{"compound": "Ca2PbCl6", "space_group": "P-31m", "system": "+1.5% (0001) biaxial strain, out-of-plane dimension fixed", "method": "vdW-DF-cx", "calculated smallest direct gap [eV]": 3.979}